First-principles data

fluorinated monoclinic HfO2(-111), with 18.3 F per nm², recoil ejection of HfF from the surface, kick along the outward normal to the group HfF as a whole with ligands that it shared with its neighbours, which has 3 Hf-O, 3 Hf-F and 1 F-Hf bonds to the surface and whose Hf lies 2.23 Å below the highest atom, 1.31 nm² cell at 0 K by RPBE on r2SCAN geometries (remark: not checked against measurements) => unrelaxed removal energy of neutral HfF (all atoms fixed) 16.54 eV
pristine Al(110) after an uptake of 6.7 F atoms nm⁻², recoil ejection of AlF from the surface, kick along the outward normal to the group AlF as a whole with ligands that it shared with its neighbours, which has 7 Al-Al and 1 F-Al bonds to the surface and whose Al lies 3.85 Å below the highest atom, 0.90 nm² cell at 0 K by r2SCAN+rVV10 on r2SCAN geometries (remark: the same calculation in r2SCAN missed its lab check on differences between elements' cohesive energies) => unrelaxed removal energy of neutral AlF (all atoms fixed) 4.38 eV
pristine Mo(110) after an uptake of 10.7 H atoms nm⁻², recoil ejection of H from the surface, kick along the outward normal to the H atom, which has 3 H-Mo bonds to the surface and is outermost, 0.84 nm² cell at 0 K by RPBE on r2SCAN geometries (remark: the same calculation in r2SCAN missed its lab check on differences between elements' cohesive energies) => unrelaxed removal energy of neutral H (all atoms fixed) 2.91 eV